DFT results

TiTe5 (0 2 1) surface [Cmcm, #63]
functional: LDA
surface energy: 0.24 J/m²

ordered Ge0.5Si0.5O2 (1 1 2) surface [I-4, #82]
functional: r2SCAN
surface energy: 1.45 J/m²

Hf7Sn8GeO32 (2 1 1) surface [Fmmm, #69]
functional: r2SCAN
surface energy: 1.63 J/m²

Ag2In2TeSe3 (2 1 0) surface [C2, #5]
functional: r²SCAN+rVV10
surface energy: 0.47 J/m²

NaBeAs [P63/mmc], (0001) surface
functional: r²SCAN+rVV10
surface energy: 0.71 J/m²

lautite (CuAsS), (3 0 1) surface
functional: PBEsol
surface energy: 0.46 J/m²

SmNiSi3 (1 0 1) surface [Cmmm, #65], NSP calculation
functional: r2SCAN
surface energy: 1.53 J/m²

Ba3Y2O6 (1 0 1) surface [I4/mmm, #139]
functional: r2SCAN
surface energy: 0.66 J/m²

Hf2N2S (0001) surface [P-3m1, #164]
functional: r2SCAN
surface energy: 1.13 J/m²

Ge3SiO8 [P3221], (02-21) surface
functional: r2SCAN
surface energy: 1.43 J/m²

NiGeSb (1 0 0) surface [Pbca, #61], NSP calculation
functional: r²SCAN+rVV10
surface energy: 1.22 J/m²

AlSb15Br48 [Cm], (110) surface
functional: r²SCAN+rVV10
surface energy: 0.17 J/m²

Pd2HfGa (11-21) surface [P6_3/mmc, #194]
functional: r2SCAN
surface energy: 1.77 J/m²

HgGaSbTe (01-18) surface [R3m, #160]
functional: r²SCAN+rVV10
surface energy: 0.45 J/m²

TlMo3Te3 (10-10) surface [P6_3/m, #176]
functional: PBEsol
surface energy: 0.14 J/m²

sodium niobium oxide (01-12) surface [R3c, #161]
functional: r²SCAN+rVV10
surface energy: 1.06 J/m²

BiGaO3 (0 0 1) surface [Pcca, #54]
functional: r²SCAN+rVV10
surface energy: 0.84 J/m²

Pd4S [P-421c], (100) surface
functional: r2SCAN
remark: perhaps lowered by a distortion
surface energy: 1.20 J/m²

Ta3C [R-3m], (10-14) surface
functional: r2SCAN
surface energy: 2.57 J/m²

Ta18MoGe11 (1 1 -1) surface [C2, #5]
functional: r2SCAN
surface energy: 1.93 J/m²

HfZr2N4 (0 0 1) surface [Pnma, #62]
functional: r2SCAN
surface energy: 1.46 J/m²

Ca2In (1 0 0) surface [Pnma, #62]
functional: r2SCAN
surface energy: 0.63 J/m²

sodium hexabromorhenate (10-12) surface [P-31m, #162]
functional: r²SCAN+rVV10
surface energy: 0.16 J/m²

MgZnGa [C2/m], (20-1) surface
functional: r2SCAN
surface energy: 0.71 J/m²

sudburyite (palladium antimonide) [P6_3/mmc, #194], (10-11) surface
functional: r2SCAN
surface energy: 0.78 J/m²

Bi3TaO7 [C2221], (011) surface
functional: r2SCAN
surface energy: 0.57 J/m²

BiIn(BO3)2 [C2], (11-1) surface
functional: r2SCAN
surface energy: 0.66 J/m²

GdPdPb (20-21) surface [P-62m, #189]
functional: r2SCAN
surface energy: 0.98 J/m²

HfZr2N3 [P-3m1], (10-12) surface
functional: r2SCAN
surface energy: 1.60 J/m²

ErAgTe2 (1 0 2) surface [P-42_1m, #113]
functional: r²SCAN+rVV10
surface energy: 0.60 J/m²

Ag9Si2O8(NO3) [P1, #1], (1 2 -1) surface
functional: r2SCAN
remark: perhaps lowered by a distortion
surface energy: 0.52 J/m²

Ag24TeS7F8 (10-11) surface [R3, #146]
functional: r2SCAN
remark: perhaps lowered by a distortion
surface energy: 0.33 J/m²